First-principles data

Q: What does r2SCAN give for an H on metal at an O vacancy holding one H (charge -1; with two electrons trapped on metals) in amorphous InGaZnO4 (remark: such values missed their lab check, which had only other elements; a learned potential made the glass; some sites may ionize in a larger cell; some sites aren't minima in HSE06; some sites include a lasting rearrangement of the glass; most sites are probably less stable than at charge +1)?
A: The average absolute value of C_Q(²H) across 47 sites is 0.066 MHz, the minimum magnitude of the ²H quadrupolar coupling constant C_Q over 47 sites is 0.028 MHz, the magnitude of the ²H NQCC C_Q, highest of 47 sites is 0.102 MHz, the 1σ scatter of absolute ²H C_Q values over 47 sites is 0.015 MHz, the size of the quadrupole coupling C_Q of ²H (mean over the 5 sites where it's bonded to 1 Ga) is 0.076 MHz and the size of the quadrupole coupling C_Q of ²H (mean over the 10 sites where it's bonded to 1 Ga and 1 Zn) is 0.071 MHz.